{"formula": "zinc-blende AlP", "case": "interstitial chromium", "xc": "DD-RSH-CAM", "minimum Cr–P interatomic distance in charge state +2 [Å]": 2.39, "minimum Cr–P interatomic distance in charge state +1 [Å]": 2.44}
{"formula": "zinc-blende GaP", "sg": "F-43m", "case": "interstitial Cr", "xc": "DFT (r2SCAN)", "minimum Cr–P interatomic distance in charge state +2 [Å]": 2.37, "minimum Cr–P interatomic distance in charge state 0 [Å]": 2.33, "minimum Cr–P interatomic distance in charge state -1 [Å]": 2.33}